Calculated properties

Within GLLB-SC, monoclinic Cd₅SSe₄ [Cm, #8] is found to have an electron effective mass of 0.11 electron masses.
A Sc(Zn)× center in orthorhombic ScZnVO₄ [Imma, #74] (28-atom cell) was studied in r2SCAN, where its density of states within about 0.4 eV of the Fermi level equals 0.207 states/eV per atom, its spin polarisation near the Fermi level equals 100 %, its net spin moment of the cell equals 9 μB and its largest spin moment on one atom equals 1.799 μB.
Within r2SCAN, trigonal MoZnInF₆(112̄0) [P312, #149] (5.5 Å film) is found to have a surface energy of 0.52 J/m².
A Sn(V) center in tetragonal AgNi₂VS₄ [P4̄2m, #111] (1 in 4) was studied in MACE-MPA-0 (machine-learned potential), where its substitution energy equals 3.20 eV.
A freestanding sheet of FeOCl-type ZrNCl (1 layer) was studied in LDA, where its hole mass (harmonic mean over directions) equals 0.454 m_e.
monoclinic Ru₃CuNiAl₅ [Pm, #6] was studied in r2SCAN, where its volume equals 12.9 Å³ per atom.
A Sn(Al) center (8-fold site) in tetragonal ScCu₄ZnAl₂ [P4/mmm, #123] (1 in 8) was studied in vdW-DF-cx, where its density of states within about 0.4 eV of the Fermi level equals 0.384 states/eV per atom.
Within r2SCAN, tetragonal MgAg₂SiS₄ [I4̄2m, #121] is found to have an elastic constant C33 of 83.06 GPa, an elastic constant C44 of 21.50 GPa, a Poisson's ratio (Hill average) of 0.372, a longitudinal speed of sound in a polycrystal of 4.819 km/s, a transverse speed of sound in a polycrystal of 2.178 km/s and an elastic Debye temperature of 262.4 K.